Calculated properties

In3Ga2P5 (space group R3m), -1.5% uniaxial strain along [11-20]; PBEsol; volume 23 Å³ per atom